Calculated properties

| Compound | Symmetry | Method | Field gradient Vzz at Ca [10²¹ V/m²] | Asymmetry η of the gradient at Ca | Frequency of ⁴³Ca's highest NQR line [MHz] | Quadrupole coupling of ⁴³Ca [MHz] |
|---|---|---|---|---|---|---|
| RbCaSb | P4/nmm | r2SCAN+rVV10 | 1.52 | 0.00 | 0.32 | 1.50 |
| Ca₂Pt₄Zn₃Al₃ | P6/mmm | r2SCAN+rVV10 | 4.78 | 0.00 | 1.01 | 4.72 |